Calculated properties

SnMoN2 (space group Ima2) | r²SCAN+rVV10 | total magnetic moment per atom: 0.00 Bohr magnetons per atom
MnCo2ZnO4 (space group #6) | r²SCAN+U | total magnetic moment per atom: 0.12 Bohr magnetons per atom
Ti3LaO6 (space group #14) | r²SCAN+U | total magnetic moment per atom: 0.00 Bohr magnetons per atom
YS2 (space group #14) | r²SCAN | total magnetic moment per atom: 0.00 Bohr magnetons per atom
Al4MoC3 (space group #164) | r²SCAN | total magnetic moment per atom: 0.00 Bohr magnetons per atom
FeRbSiO4 (space group #159) | r²SCAN+U | total magnetic moment per atom: 0.00 Bohr magnetons per atom
Ga2SiN3 (space group Cm) | r²SCAN | total magnetic moment per atom: 0.00 Bohr magnetons per atom
Nb8Ta7CrS8 (space group #99) | r²SCAN+rVV10 | total magnetic moment per atom: 0.00 Bohr magnetons per atom